Computed values

PbSnTeSe in Cm, No. 8 / r2SCAN+rVV10 / mean distance from Te to its 3 nearest neighbours: 3.032 Å
LuScNAs in P2$_1$/m, No. 11, 2/2 superlattice / r2SCAN meta-GGA / volume: 17 Å³ per atom